Formula	Symmetry	Method	CIELAB lightness L*	a*	b* value	Colour coordinate C* (CIELAB)
MgAg7	Fm-3m	r²SCAN	97	-2	7	8
Sc<sub>3</sub>Ag<sub>4</sub>Sn<sub>4</sub>	Immm	r²SCAN	78	-1	1	1
Bi<sub>6</sub>VO<sub>12</sub>	R-3	r²SCAN	64	-9	24	25
Ca<sub>4</sub>Ag<sub>2</sub>O	I4/mmm	r²SCAN	84	-18	32	36